DFT results

compound & system & functional & remark & log10 of the thermal desorption rate constant k$_{des}$ in s⁻¹ at 200 °C & log10 of the thermal desorption rate constant k$_{des}$ in s⁻¹ at 300 °C & log10 of the thermal desorption rate constant k$_{des}$ in s⁻¹ at 400 °C \\
\hline
NiI2 adsorbed on Al-terminated NiAl(100) & - & detailed balance with unit sticking on r²SCAN+rVV10//rev-vdW-DF2 & the same calculation in rev-vdW-DF2 missed its lab check on binding energies & -39.0 & -29.2 & -22.3 \\
H2O adsorbed on Al-terminated D023-ZrAl3(110) & - & detailed balance with unit sticking on rev-vdW-DF2 & this method missed its lab check on binding energies & 9.5 & 10.4 & 11.0 \\
AlH2(hfac) adsorbed on Al/Cu-terminated η2-CuAl(001) (axes b < c < a) & hfac: hexafluoroacetylacetonate & detailed balance with unit sticking on rev-vdW-DF2 & this method missed its lab check on binding energies & -16.1 & -9.9 & -5.6 \\
atomic I adsorbed on Co/Si-terminated CoSi2(110) & - & detailed balance with unit sticking on r²SCAN+rVV10//rev-vdW-DF2 & the same calculation in rev-vdW-DF2 missed its lab check on binding energies & -15.5 & -10.4 & -6.8 \\